Task: estimate the PET-OMat-S (machine-learned potential) result for the Mo-Al-Cu compound MoAl2Cu3 (C2) (remark: doubtful: the cell and its end members may not have kept one structure).
Answer: mixing enthalpy with respect to R32 MoAl5 and R32 MoCu5 -37.85 meV atom⁻¹